Calculations on Zn2HfSnO6 (space group R3) with DFT-HSE06 (remark: without LO-TO splitting) yield an ω_max(Γ) of 665 cm-1.